First-principles data

With HSE06 ΔSCF on r²SCAN+rVV10 geometries, we obtain for an Al atom (bonded to 3 C, and to F of the surface) of intact adsorbed AlMe3 on AlN(0001) slab with three F adatoms per four first-layer Al atoms (surface coverage 1.00 nm⁻²) (remark: its lab check passed, but had no case like this; the slab has an unscreened polarization field; the slab's own field lowers the top's lines by roughly 0.55 eV against the substrate's; its calibration, in a metal, may not carry over; a bond of the surface opens) a core-level Al 2p3/2 binding energy (from the vacuum level of the adsorbate-free surface, calibrated to one measured line) of 80.82 eV.